r2SCAN run on Hf₅Ge₃ (space group P6₃/mcm, hexagonal), Sc(Hf) (8-fold site), 1 in 20 finished: density of states within about 0.4 eV of the Fermi level = 0.466 states/eV per atom
r2SCAN+D3(BJ) run on PuNTe (space group P4/nmm, tetragonal), Sb(Te), 25% Sb finished: density of states within about 0.4 eV of the Fermi level = 0.758 states/eV per atom, spin polarisation near the Fermi level = 68.60 %, net spin moment of the cell = 16.23 μB, largest spin moment on one atom = 3.770 μB
r2SCAN run on Ta₄Al₅ (space group I4/mmm, tetragonal), Zn(Al) (next to 8 Al and 4 Ta), 1 in 15 finished: density of states within about 0.4 eV of the Fermi level = 0.366 states/eV per atom
WC run on BaAuIn3 (space group I4mm) finished: density of states within about 0.4 eV of the Fermi level = 0.419 states/eV per atom
r2SCAN run on Ni₂Au₃CuSn₆ (space group P3̄m1, trigonal), Va(Sn)× (site 1 of 3), 36-atom cell finished: density of states within about 0.4 eV of the Fermi level = 0.400 states/eV per atom
r2SCAN+SOC run on Au3In2Sb (space group C2/m), neutral H interstitial, 36-atom cell (remark: doubtful) finished: density of states within about 0.4 eV of the Fermi level = 0.358 states/eV per atom
PBEsol run on hafnium disilicide (HfSi₂) (space group C2/c, monoclinic), Nb(Hf), 1 in 10 finished: density of states within about 0.4 eV of the Fermi level = 0.296 states/eV per atom
vdW-DF-cx run on TiTa4NbC6 (space group Pmm2), Hf substituting for Ti, 1 in 4 finished: density of states within about 0.4 eV of the Fermi level = 0.319 states/eV per atom
LDA run on Mg₅Rh₂Pt (space group Pbam, orthorhombic) finished: density of states within about 0.4 eV of the Fermi level = 0.402 states/eV per atom
HSE06 run on BaCaMg (space group C2/m, monoclinic), Zr(Ca), 1 in 12 finished: density of states within about 0.4 eV of the Fermi level = 1.039 states/eV per atom
LDA run on Nb₃Au₂ (space group I4/mmm, tetragonal), Ru(Nb) (next to 2 Au and 12 Nb), 1 in 15 finished: density of states within about 0.4 eV of the Fermi level = 0.662 states/eV per atom
r2SCAN+SOC run on Mo4BSi (space group P4/mcc) finished: density of states within about 0.4 eV of the Fermi level = 0.667 states/eV per atom
LDA run on TiNiAl2 (space group P3m1) finished: density of states within about 0.4 eV of the Fermi level = 0.677 states/eV per atom
r2SCAN run on Hf₂Zr₅C₇ (space group R3̄m, rhombohedral), Va(Zr)× (site 1 of 3), 42-atom cell finished: density of states within about 0.4 eV of the Fermi level = 0.264 states/eV per atom
r2SCAN run on TaN (space group P-62m), Pd substituting for Ta (3-fold site), 1 in 18 finished: density of states within about 0.4 eV of the Fermi level = 0.202 states/eV per atom
r2SCAN run on BaSr₄InAl₅ (space group P6̄m2, hexagonal), Ga(Al) (3-fold site), 1 in 20 finished: density of states within about 0.4 eV of the Fermi level = 0.551 states/eV per atom
HSE06 run on Ta₄Nb₃V (space group P4/mmm, tetragonal), Pb(Nb) (14-fold site), 1 in 12 finished: density of states within about 0.4 eV of the Fermi level = 0.958 states/eV per atom
r2SCAN run on Sc₈C₃Se₃O (space group R3̄m, rhombohedral), Nᵢ×, 30-atom cell finished: density of states within about 0.4 eV of the Fermi level = 0.279 states/eV per atom
HSE06 run on YPd₄Ga₈ (space group C2/m, monoclinic), Va(Ga)× (14-fold site), 26-atom cell finished: density of states within about 0.4 eV of the Fermi level = 0.302 states/eV per atom
SG4 run on Ba2In3Ga4Sn (space group P-4m2), neutral Ga interstitial, 30-atom cell finished: density of states within about 0.4 eV of the Fermi level = 0.350 states/eV per atom
rSCAN run on C15 TiCo₂, Ce(Ti), 1 in 8 finished: density of states within about 0.4 eV of the Fermi level = 1.339 states/eV per atom
rVV10 run on CaMgAu₅ (space group I4̄m2, tetragonal) finished: density of states within about 0.4 eV of the Fermi level = 0.350 states/eV per atom
HSEsol run on Mo₂CrIr₅ (space group Amm2, orthorhombic), Mo(Ir)× (site 2 of 3), 32-atom cell finished: density of states within about 0.4 eV of the Fermi level = 0.497 states/eV per atom
PBEsol run on Au3Sn3BiSb2 (space group P1) finished: density of states within about 0.4 eV of the Fermi level = 0.452 states/eV per atom, energy of mixing from AuSnSb and AuSnBi in the R3 structure = 0.409 meV/atom
HSE06 run on rhombohedral Sb (space group R-3m), Au substituting for Sb, 1 in 32 finished: density of states within about 0.4 eV of the Fermi level = 0.233 states/eV per atom
PBEsol run on MgTaZnSn (space group P1̄, triclinic) finished: density of states within about 0.4 eV of the Fermi level = 0.603 states/eV per atom, shear modulus (Hill average) = 48.81 GPa, Young's modulus (Hill average) = 126.8 GPa, Poisson's ratio (Hill average) = 0.299, longitudinal speed of sound in a polycrystal = 4.326 km/s, transverse speed of sound in a polycrystal = 2.317 km/s
HSE06 run on Ca₂Au₄AgAl₃ (space group C222, orthorhombic) finished: density of states within about 0.4 eV of the Fermi level = 0.344 states/eV per atom
TASK run on Mo₂CSi (space group P6̄m2, hexagonal), Va(Si)×, 36-atom cell finished: density of states within about 0.4 eV of the Fermi level = 0.503 states/eV per atom
r2SCAN+SOC run on D0c Pt₃Al, Pb(Pt) (site 1 of 2), 1 in 24 finished: density of states within about 0.4 eV of the Fermi level = 0.412 states/eV per atom
HSE12 run on NbRh (space group P4/mmm, tetragonal) finished: density of states within about 0.4 eV of the Fermi level = 0.674 states/eV per atom
r2SCAN run on MgAuAg3 (space group C2/c), Al substituting for Mg, 1 in 6 finished: density of states within about 0.4 eV of the Fermi level = 0.268 states/eV per atom
HSE06 run on LaNiSb (space group P6₃/mmc, hexagonal), Si(Sb), 1 in 8 finished: density of states within about 0.4 eV of the Fermi level = 0.249 states/eV per atom